r2SCAN meta-GGA run on La2TeF4 [R-3m] finished: phonon free energy at 50 K = 36 meV per atom, phonon free energy at 100 K = 33 meV per atom, phonon free energy at 200 K = 16 meV per atom, phonon free energy at 298 K = -12 meV per atom, phonon free energy at 600 K = -138 meV per atom, phonon free energy at 1000 K = -364 meV per atom
r²SCAN+U run on Sr6YFe(BO3)6 [R-3] finished: root mean square atomic displacement (B, ∥ c, 298 K) = 0.074 angstrom, u_rms of B perpendicular to c at 298 K = 0.078 angstrom, root mean square atomic displacement (O, ∥ c, 298 K) = 0.086 angstrom, u_rms of O perpendicular to c at 298 K = 0.096 angstrom
r²SCAN + SOC run on ZnSnAsP [I2_12_12_1], free holes (remark: The undoped crystal's own electrons and holes change the coefficient by 10 μV/K or more up to 10¹⁸ per cm³ at 900 K, and the second set's often at heavier doping and lower temperature too. Those values hang on the gap, and on giving electrons and holes the same relaxation time. r2SCAN usually makes a gap too narrow. HSE06 gives these bands a gap of 1.13 eV) finished: maximum power factor divided by relaxation time at 300 K = 11 ×10¹⁰ W/(m K² s), maximum power factor divided by relaxation time at 600 K = 36 ×10¹⁰ W/(m K² s), maximum power factor divided by relaxation time at 900 K = 68 ×10¹⁰ W/(m K² s)
r2SCAN meta-GGA run on Ta3W [Immm] finished: a-axis CTE at 300 K = 5.4 ×10⁻⁶ K⁻¹, αb (300 K) = 5.2 ×10⁻⁶ K⁻¹, lattice thermal expansion coefficient (1/c)(dc/dT) at 300 K = 5.9 ×10⁻⁶ K⁻¹
HSE06 + SOC run on La3YO6 [R-3], free holes (remark: The holes are so heavy that they may hop rather than move in bands, which the calculation assumes) finished: thermopower at 600 K for a doping level of 1e+18 cm⁻³ = 837 uV/K, thermopower at 600 K for a doping level of 1e+19 cm⁻³ = 639 uV/K, thermopower at 600 K for a doping level of 1e+20 cm⁻³ = 440 uV/K, thermopower at 600 K for a doping level of 1e+21 cm⁻³ = 241 uV/K
r²SCAN + SOC run on BiScSe3 [P2_1/m] (remark: The undoped crystal's own electrons and holes change the coefficient by 10 μV/K or more up to 10¹⁸ per cm³ at 600 K and up to 10¹⁹ at 900 K, and the second set's often at heavier doping and lower temperature too. Those values hang on the gap, and on giving electrons and holes the same relaxation time. r2SCAN usually makes a gap too narrow. HSE06 gives these bands a gap of 0.84 eV) finished: lowest principal conductivity over scattering time at 300 K without doping = 3.6e-06 ×10¹⁸ per Ω m s, lowest principal conductivity over scattering time at 600 K without doping = 0.0048 ×10¹⁸ per Ω m s, lowest principal conductivity over scattering time at 900 K without doping = 0.068 ×10¹⁸ per Ω m s
HSE06 hybrid DFT run on NbVO4 [C2221] finished: high-frequency relative permittivity = 5.10, refractive index n = 2.26, Δn = 0.116, R (below Eg) = 0.149, electronic polarizability = 10.1 Å³ per formula unit
HSE06 + SOC run on C8H6Br2HgN4 [P2_1/c], free carriers (electrons) finished: thermopower at 300 K for a doping level of 1e+18 cm⁻³ = -666 uV/K, thermopower at 300 K for a doping level of 1e+19 cm⁻³ = -467 uV/K, thermopower at 300 K for a doping level of 1e+20 cm⁻³ = -269 uV/K, thermopower at 300 K for a doping level of 1e+21 cm⁻³ = -69 uV/K
PBEsol on HSE06 bands run on GaS [R-3m], free carriers (electrons) (remark: Along at least one direction, the mobility isn't converged) finished: drift mobility at 300 K = 110 cm²/(V s), weighted mobility (T = 300 K) = 180 cm²/(V s), diffusivity at 300 K = 2.8 cm²/s, τm(300 K) = 31 fs, m*_cond(300 K) = 0.52 mₑ, all-valley density-of-states mass m_DOS at 300 K = 1.4 mₑ
r²SCAN+rVV10 run on GeSiTe3 [P-31m], at 300 K (remark: metallic, and in good metals electrons carry most of the heat; the lattice part leaves out scattering by electrons, so may be too high) finished: lattice thermal conductivity κL = 2.3 W/m-K, lattice contribution to thermal conductivity in the isotopically pure limit = 2.3 W/m-K, lattice thermal conductivity at a grain size of 100 nm = 1.7 W/m-K, lattice contribution to the thermal diffusivity = 1.7 mm²/s, CV/V = 1.35 MJ/(m³ K), anharmonic phonon linewidth as a percentage of phonon frequency (weighted by heat capacity) = 2.0
r²SCAN + SOC run on La2PtO4 [Cmce] (remark: The undoped crystal's own electrons and holes change the coefficient by 10 μV/K or more up to 10¹⁸ per cm³ at 600 K and up to 10²⁰ at 900 K, and the second set's often at heavier doping and lower temperature too. Those values, of which some even have their sign reversed, hang on the gap, and on giving electrons and holes the same relaxation time. r2SCAN usually makes a gap too narrow. HSE06 gives these bands a gap of 1.76 eV) finished: S_undoped(600 K) = -158 uV/K, S_undoped(900 K) = -130 uV/K
r2SCAN meta-GGA run on RuSeS [P2_13], at 300 K finished: lattice thermal conductivity κL = 21 W/m-K, lattice contribution to thermal conductivity in the isotopically pure limit = 22 W/m-K, lattice thermal conductivity at a grain size of 100 nm = 11 W/m-K, lattice contribution to the thermal diffusivity = 9.3 mm²/s, CV/V = 2.24 MJ/(m³ K), anharmonic phonon linewidth as a percentage of phonon frequency (weighted by heat capacity) = 0.31